Calculations on the neutral point defect Cu_i in cubic indium chromium cobalt selenide (InCr4CoSe8) (F-43m, no. 216) (calculated in a cell of 28 atoms) with GGA-PBEsol yield a density of states within about 0.4 eV of the Fermi level of 0.440 states/eV per atom, a spin polarisation near the Fermi level of 70.35 %, a net spin moment of the cell of 20.47 μB and a largest spin moment on one atom of 2.943 μB.

With r²SCAN, we obtain for a neutral Pd vacancy in Fe5PtPdNi (Pmm2) (32-atom cell) a density of states within about 0.4 eV of the Fermi level of 0.699 states/eV per atom, a spin polarisation near the Fermi level of -63.98 %, a net spin moment of the cell of 65.17 μB and a largest spin moment on one atom of 3.159 μB.

With r²SCAN, we obtain for Hg substituting for Cu in LaCu2O4 (I41/a) (1 in 8) (remark: doubtful: the cells may differ in a second way, such as a distortion that only some of them made, so their differences needn't come from the stated change) a density of states within about 0.4 eV of the Fermi level of 0.134 states/eV per atom, a spin polarisation near the Fermi level of 45.55 % and a largest spin moment on one atom of 0.582 μB.

Calculations on Ag8Au2Sn2BiSb3 (Fmm2) with GGA-PBEsol yield a density of states within about 0.4 eV of the Fermi level of 0.343 states/eV per atom and an energy of mixing from Ag4AuSnSb2 and Ag4AuSnBi2 in the P-4m2 structure of 0.415 meV/atom.

With HSE, we obtain for monoclinic Mo4Co4GeSi3 (C2, no. 5) a density of states within about 0.4 eV of the Fermi level of 0.367 states/eV per atom.

With AM05, we obtain for cubic intermetallic TiCr2Mn (F-43m, no. 216) a density of states within about 0.4 eV of the Fermi level of 0.749 states/eV per atom.

Calculations on the neutral point defect Cu_Si (next to 6 Cu and 3 Mg) in trigonal magnesium copper silicide (MgCuSi) (P31m, no. 157) (calculated in a cell of 27 atoms) with r²SCAN yield a density of states within about 0.4 eV of the Fermi level of 0.343 states/eV per atom.

Calculations on triclinic intermetallic Mo2NiAl9 (P1, no. 1) with optB88-vdW yield a density of states within about 0.4 eV of the Fermi level of 0.461 states/eV per atom.

With MS-B86bl, we obtain for triclinic strontium zirconium tantalum oxide (Sr2ZrTaO6) (P-1, no. 2) a density of states within about 0.4 eV of the Fermi level of 0.220 states/eV per atom.

With r2SCAN+rVV10, we obtain for the point defect Cd_Al in tetragonal intermetallic Hf6InAl (P4/mmm, no. 123) (on 1 of 4 sublattice sites) a density of states within about 0.4 eV of the Fermi level of 0.765 states/eV per atom.

Calculations on the neutral point defect V_O (site 1 of 3) in orthorhombic titanium oxide (Ti4O) (Pmmm, no. 47) (calculated in a cell of 30 atoms) with HSEsol (remark: doubtful: the average over energy may be far from the value at the Fermi level itself, and can even change the other way) yield a density of states within about 0.4 eV of the Fermi level of 0.499 states/eV per atom.

With r2SCAN+SOC, we obtain for the neutral point defect H_i in monoclinic niobium titanium carbide (Nb2Ti3C5) (C2/m, no. 12) (calculated in a cell of 30 atoms) a density of states within about 0.4 eV of the Fermi level of 0.281 states/eV per atom.

Calculations on a neutral Sc-on-Sb antisite in Sc10Ga3Sb3 (P-62m) (32-atom cell) with GGA-PBEsol yield a density of states within about 0.4 eV of the Fermi level of 0.942 states/eV per atom.

Calculations on the neutral point defect Rh_Y in hexagonal yttrium rhodium silicide (Y2Rh3Si) (P63/mmc, no. 194) (calculated in a cell of 36 atoms) with vdW-DF-C09 yield a density of states within about 0.4 eV of the Fermi level of 0.583 states/eV per atom.

Calculations on the point defect Ti_Sc in tetragonal intermetallic ScHf2Pt2 (P4/mbm, no. 127) (on 1 of 6 sublattice sites) with r²SCAN yield a density of states within about 0.4 eV of the Fermi level of 0.886 states/eV per atom.

With HSE, we obtain for tetragonal intermetallic YMnPt6 (P4/mmm, no. 123) a density of states within about 0.4 eV of the Fermi level of 0.495 states/eV per atom, a spin polarisation near the Fermi level of -2.46 % and a largest spin moment on one atom of 4.402 μB.

Calculations on La substituting for Sr (site 1 of 2) in Sr3Fe2CoO9 (P-3m1) (1 in 9) with HSE (remark: doubtful: the cells may be in different spin or electronic states, so their differences needn't come from the stated change) yield a density of states within about 0.4 eV of the Fermi level of 0.085 states/eV per atom, a spin polarisation near the Fermi level of 98.11 %, a net spin moment of the cell of 34 μB and a largest spin moment on one atom of 3.580 μB.

With optB88-vdW, we obtain for Pb substituting for Al in V3Al2C (P4132) (1 in 8) a density of states within about 0.4 eV of the Fermi level of 0.585 states/eV per atom.

Calculations on the point defect Re_Si in Mn5Si3-type pentaniobium trisilicide (on 1 of 12 sublattice sites) with r2SCAN+SOC yield a density of states within about 0.4 eV of the Fermi level of 0.652 states/eV per atom.

With HSE, we obtain for the neutral point defect V_Ca in hexagonal calcium carbide (CaC6) (P63/mmc, no. 194) (calculated in a cell of 42 atoms) a density of states within about 0.4 eV of the Fermi level of 0.174 states/eV per atom.

With GGA-PBEsol, we obtain for the point defect Cu_Mn in hexagonal niobium manganese sulfide (Nb3MnS6) (P6322, no. 182) (on 1 of 4 sublattice sites) a density of states within about 0.4 eV of the Fermi level of 0.432 states/eV per atom, a spin polarisation near the Fermi level of 28.31 %, a net spin moment of the cell of 11.16 μB and a largest spin moment on one atom of 3.621 μB.

With HISS, we obtain for orthorhombic intermetallic Sc6Cu5Zn (Cmmm, no. 65) a density of states within about 0.4 eV of the Fermi level of 0.501 states/eV per atom.

With AM05, we obtain for the point defect Sn_Nb (site 2 of 5) in trigonal titanium niobium aluminum carbide (TiNb5Al2C4) (P3m1, no. 156) (on 1 of 20 sublattice sites) a density of states within about 0.4 eV of the Fermi level of 0.348 states/eV per atom.

With GGA-PBEsol, we obtain for the neutral point defect V_Nb (next to 8 Nb) in tetragonal intermetallic TiTa2Nb5 (I4/mmm, no. 139) (calculated in a cell of 32 atoms) a density of states within about 0.4 eV of the Fermi level of 1.459 states/eV per atom.

With optB88-vdW, we obtain for cubic intermetallic NbFe2 (Fd-3m, no. 227) a density of states within about 0.4 eV of the Fermi level of 1.404 states/eV per atom, a spin polarisation near the Fermi level of -5.73 % and a largest spin moment on one atom of 1.482 μB.

Calculations on Pd13Ag3 (Amm2) with r²SCAN yield a density of states within about 0.4 eV of the Fermi level of 1.325 states/eV per atom.

With LDA, we obtain for cubic Sc4P3Se (Pm-3m, no. 221) a density of states within about 0.4 eV of the Fermi level of 0.231 states/eV per atom.

Calculations on TaNb4VN6 (R3) with HSE yield a density of states within about 0.4 eV of the Fermi level of 0.145 states/eV per atom.

With GGA-PBEsol, we obtain for the point defect Pb_Ir in orthorhombic titanium iridium oxide (Ti3IrO) (Cmcm, no. 63) (on 1 of 6 sublattice sites) a density of states within about 0.4 eV of the Fermi level of 0.737 states/eV per atom.

With GGA-PBEsol, we obtain for Pb substituting for Sc in CrB-type ScSi (Cmcm) (1 in 14) a density of states within about 0.4 eV of the Fermi level of 0.530 states/eV per atom.

Calculations on PdGeTe (P213) with HSE yield a density of states within about 0.4 eV of the Fermi level of 0.242 states/eV per atom.

With rev-vdW-DF2, we obtain for orthorhombic lanthanum palladium silicide (La2PdSi3) (Fmmm, no. 69) a density of states within about 0.4 eV of the Fermi level of 0.449 states/eV per atom.